Calculated properties

dimethylamine on a pristine TiC(100) surface, coverage 0.82 per nm², intact by rev-vdW-DF2 => length of the shortest adsorbate-to-surface N-Ti bond 2.36 angstrom
TiCp(NMe2)3 adsorbed on bare C54-TiSi2(001), coverage 0.64 per nm², intact by rev-vdW-DF2 (remark: partly dissociated, with a bond stretched by over 18%; the thin slab distorts; the surface is metastable, as it has a lower form; at best metastable, as a reacted form is lower in r2SCAN+rVV10; a bond of the surface opens) => length of the shortest adsorbate-to-surface N-Ti bond 2.24 angstrom